According to MACE-MPA-0 (machine-learned potential), Mg2HfS3O (space group Cm) has a formation enthalpy of -1.76 eV/atom.